DFT results

r²SCAN+rVV10 run on AlMe2Cl adsorbed on bare anatase TiO2(101), coverage 0.86 per nm², intact finished: shortest Cl_ads–Ti_surf bond distance = 2.57 Å, shortest Al_ads–O_surf bond distance = 1.84 Å, largest change in Al-Cl bond length on adsorption = 0.173 Å, largest change in Al-C bond length on adsorption = 0.035 Å
r²SCAN+rVV10 run on amorphous Al2O3 with 7.2 OH per nm², reaction [C6H6N]* + W(CO)6 → [C6H6N]W(CO)5* + CO at a full inhibitor layer of aniline (bound by aniline + OH* → C6H6N* + H2O; 4.5 per nm²), less one molecule per cell,, 1.11 nm² cell (remark: one patch of a glass that a learned potential made; the slab has a lower form) finished: reacting W-N distance at the transition state = 2.86 Å, reacting W-C distance at the transition state = 2.74 Å
DD-PBE0 on HSE06 geometries run on alpha-quartz SiO2, B_Si-C_O associate, charge 0, spin 1/2, about C1 symmetry, nucleus: O with 1 B at 1.35 Å and 1 Si at 1.61 Å, 2.46 Å from the atom with the most spin finished: a_iso(¹⁷O) = -21.5 MHz, anisotropic part b of the ¹⁷O hyperfine interaction (A∥ = a_iso + 2b) = -2.12 MHz, ¹⁷O NQCC = -5.43 MHz, ∫(ρ↑ − ρ↓) dV over the atom's Voronoi cell = 0.015 electrons
r²SCAN+rVV10 on rev-vdW-DF2 geometries run on single Nb atom on freestanding 1H-TaS2 monolayer with one S vacancy in the top S layer (remark: this method missed its lab check; noisy, as this method makes the sheet falsely magnetic) finished: adsorption energy at the most stable site, relative to the isolated atom (positive = bound) = 5.96 eV, energy at the penetration transition state, referenced to the free atom = -3.45 eV, energy at the global minimum site vs. adatom on the pristine sheet = -0.02 eV, energy at the through-sheet saddle point with respect to an adatom on the defect-free sheet = 2.48 eV
r²SCAN+rVV10 run on isolated slab with 6 metal-atom layers built from bulk antipolar Pbca HfO2 in the (100) orientation, indexed on a 10.0 × 5.2 × 5.0 Å cell, with 2 × (O added as a peroxide) on each face per 26 Å² cell (remark: not checked against measurements) finished: effective coordination number in cation layer 1, counted from the surface with the higher vacuum level = 6.5, effective coordination number in cation layer 2, counted from the surface with the higher vacuum level = 6.7, effective coordination number in cation layer 3, counted from the surface with the higher vacuum level = 6.9, effective coordination number in cation layer 4, counted from the surface with the higher vacuum level = 6.8, effective coordination number in cation layer 5, counted from the surface with the higher vacuum level = 6.5, effective coordination number in cation layer 6, counted from the surface with the higher vacuum level = 7.4
scalar-relativistic MP2 run on two-atom system of uncharged Xe and W in free space, lowest electronic state found, relative to the separate atoms (remark: not checked against measurements; lacks spin-orbit coupling, which matters here) finished: interaction potential at an internuclear distance of 2 Å = 6.016 eV, interaction potential at an internuclear distance of 2.4 Å = 1.273 eV, interaction potential at an internuclear distance of 2.6 Å = 0.513 eV, interaction potential at an internuclear distance of 2.8 Å = 0.178 eV, interaction potential at an internuclear distance of 3 Å = 0.027 eV, interaction potential at an internuclear distance of 3.25 Å = -0.050 eV
HSE run on cubic Cu2O (#224), As_i (remark: this charge state isn't settled) finished: shortest As–O separation, defect charge +1 = 1.80 Å, shortest As–O separation, defect charge -1 = 1.84 Å
r²SCAN+rVV10//rev-vdW-DF2 run on adsorbed SiH3Br on Si-terminated C54-TiSi2(111) (remark: the same calculation in rev-vdW-DF2 missed its lab check on binding energies; a pose with a barely broken bond is lower; some starts fell apart, so it may be short-lived) finished: free energy of adsorption with harmonic vibrational contributions at 200 °C and 10 Pa = 0.80 eV, free energy of adsorption with harmonic vibrational contributions at 300 °C and 10 Pa = 1.01 eV, free energy of adsorption with harmonic vibrational contributions at 400 °C and 10 Pa = 1.23 eV